Computed values

compound & case & theory & remark & result \\
\hline
free-standing HfO$_2$ slab (parent phase: non-polar orthorhombic Pbcn, orientation: (101), cation layers: 7) & indexed on a 4.9 × 5.7 × 5.2 Å cell, bare & HSE06 on r2SCAN+rVV10 geometries & not checked against measurements; the k-mesh can miss a band edge & electron affinity from the bulk band edge for the surface with the higher vacuum level 1.36 eV; electron affinity χ of the lower-E$_{vac}$ face, referenced to the bulk conduction band minimum 1.03 eV \\
free-standing (101) slab of polar orthorhombic (Pca21) ZrO$_2$ with 8 cation layers & polar axis c, with 4 H2O taken up on each face and 1 × (H⁺ taken off on the positive face and H⁺ added on the negative face) per 37 Å² cell & one-shot HSE06 on r2SCAN+rVV10 orbitals and geometries & not checked against measurements; some molecules are loosely bound and turn easily; sensitive to the arrangement of H; the k-mesh can miss a band edge & electron affinity χ of the positively poled surface, referenced to the bulk conduction band minimum 1.55 eV; depth of the bulk conduction band minimum below the vacuum level of the negative polar face 0.25 eV \\
a free-standing (110) film of 5 cation layers cut from monoclinic (P21/c) Hf0.5Zr0.5O2 & Hf and Zr in alternate planes, bare & HSE06 on r2SCAN+rVV10 geometries & not checked against measurements; the k-mesh can miss a band edge & electron affinity from the bulk band edge for the surface with the higher vacuum level 1.50 eV; electron affinity χ of the lower-E$_{vac}$ face, referenced to the bulk conduction band minimum 1.41 eV \\
a free-standing (001) film of 8 cation layers cut from anatase (I41/amd) TiO2 & bare & r2SCAN+rVV10 & not checked against measurements; the k-mesh can miss a band edge & electron affinity E$_{vac}$ − E$_C$ (bulk E$_C$, avg. of both faces) 4.69 eV \\
unsupported (01-12) slab of corundum-type α-Ga$_2$O$_3$ (space group R-3c) containing 7 cation layers & indexed on a 5.0 × 5.0 × 13.4 Å cell, bare & one-shot HSE06 on r2SCAN+rVV10 orbitals and geometries & not checked against measurements; the k-mesh can miss a band edge & electron affinity from the bulk band edge for the surface with the higher vacuum level 4.83 eV; electron affinity χ of the lower-E$_{vac}$ face, referenced to the bulk conduction band minimum 3.51 eV \\